First-principles data

WC run on Zn2PCl2 in C2/m finished: conduction-band effective mass = 0.35 m₀
r2SCAN+D3(BJ) run on Ca2GeSiN4 in I-4 finished: conduction-band effective mass = 0.37 m₀
r2SCAN+D3(BJ) run on ZrSnPtS6 in P3m1 finished: conduction-band effective mass = 0.59 m₀
r2SCAN+D3(BJ) run on BiSbO4 (bismuth antimonate) in I41/a finished: conduction-band effective mass = 0.73 m₀
HLE17 run on Ba2CaSnTe4 in P2/m (remark: doubtful) finished: conduction-band effective mass = 0.49 m₀
DFT-PBEsol run on Ba4N2BrI in R-3m finished: conduction-band effective mass = 0.54 m₀
SCAN+rVV10 run on RhClI2 in C2/m finished: conduction-band effective mass = 1.00 m₀
LDA+SOC run on MgSiPAs in I212121 finished: conduction-band effective mass = 0.34 m₀
DFT-PBEsol run on Pb2Mg2SeSTe2 in Pm (remark: doubtful) finished: conduction-band effective mass = 0.26 m₀
DFT-PBEsol run on La4SeS3Po2 in Cm finished: conduction-band effective mass = 0.58 m₀
r2SCAN+D4 run on Zn2CdSe2Te in Cmc21 finished: conduction-band effective mass = 0.11 m₀
mTASK run on BaCdOTe in P63mc finished: conduction-band effective mass = 0.26 m₀
hybrid DFT (HSE06) run on InGa4As2Sb3 in Imm2 finished: conduction-band effective mass = 0.03 m₀
DFT-PBEsol run on Fr2MnCl6 in Fm-3m finished: conduction-band effective mass = 1.24 m₀
HSE06+D3(BJ) run on Mg2V2I3Br5 in Cm (remark: not the ground state; doubtful) finished: conduction-band effective mass = 0.50 m₀
DFT-PBEsol run on MgCd2Zn2S5 in R3m finished: conduction-band effective mass = 0.16 m₀
hybrid DFT (HSE06) run on Cs3AuC4N4 in R3c finished: conduction-band effective mass = 1.24 m₀
DFT-PBEsol run on LaGe2NbO8 in I-4 finished: conduction-band effective mass = 1.42 m₀
DFT (r2SCAN) run on Ca3SbBr2Cl in P4/mmm finished: conduction-band effective mass = 0.42 m₀
MS-PBEl run on AlPS3Se in P1 finished: conduction-band effective mass = 1.00 m₀
DFT-PBEsol run on YAlWO6 in P312 finished: conduction-band effective mass = 1.11 m₀
DFT (r2SCAN) run on Tl2ThSnS4 in P2/m finished: conduction-band effective mass = 0.34 m₀
MS2 run on LaSbO3 in R3m finished: conduction-band effective mass = 0.77 m₀
BLYP run on HfNF in R-3m finished: conduction-band effective mass = 1.02 m₀